## Si, Sc substitutional, charge 0, spin 1/2, about Cs symmetry, nucleus: Si with 4 Si at 2.35 to 2.36 Å, 5.56 Å from the atom with the most spin, mean of 3 alike
hybrid DFT (HSE06) results
remark: sensitive to the k-mesh
net spin on the atom (in its Voronoi cell): 0.023 electrons
net s spin on the atom (in its PAW sphere): 0.002 electrons
net p spin on the atom (in its PAW sphere): 0.009 electrons

## quartz (SiO2) (space group P3221, no. 154), complex of a Sn-for-Si substitution and a N-for-O substitution, charge 0, spin 1/2, about C1 symmetry, nucleus: Sn with 3 O at 1.91 to 1.92 Å and 1 N at 1.99 Å, part of the defect, 1.99 Å from the atom with the most spin
hybrid DFT (HSE06) results
net spin on the atom (in its Voronoi cell): 0.000 electrons
net s spin on the atom (in its PAW sphere): -0.010 electrons
net p spin on the atom (in its PAW sphere): -0.010 electrons
net d spin on the atom (in its PAW sphere): 0.014 electrons
net f spin on the atom (in its PAW sphere): 0.007 electrons

## β-Si3N4, complex of a N monovacancy and a C-for-N substitution, charge -1, spin 1/2, on the N site with 3 Si at a mean 1.73 Å and the N site with 3 Si at a mean 1.74 Å, about Cs symmetry, nucleus: Si with 2 N at 1.77 Å and 1 C at 1.78 Å, 3.0 Å from the atom with the most spin
hybrid DFT (HSE06) results
net spin on the atom (in its Voronoi cell): 0.128 electrons
net s spin on the atom (in its PAW sphere): 0.027 electrons
net p spin on the atom (in its PAW sphere): 0.036 electrons
net d spin on the atom (in its PAW sphere): 0.008 electrons

## 4H-SiC, complex of a C monovacancy and a P-for-Si substitution, 4H polytype, charge +2, spin 1/2, on the quasi-cubic site of C and the quasi-cubic site of Si, about C3v symmetry, nucleus: Si with 4 C at 1.88 to 1.89 Å, 4.43 Å from the atom with the most spin, mean of 3 alike
PBEsol on HSE06 geometries results
net spin on the atom (in its Voronoi cell): 0.002 electrons

## m-HfO2, oxygen divacancy, charge -3, spin 1/2, on the O site with 4 Hf at a mean 2.20 Å and the O site with 4 Hf at a mean 2.20 Å, about Ci symmetry, nucleus: Hf with 6 O at 2.07 to 2.28 Å, with the most spin, mean of 2 alike
PBEsol on HSE06 geometries results
net spin on the atom (in its Voronoi cell): 0.109 electrons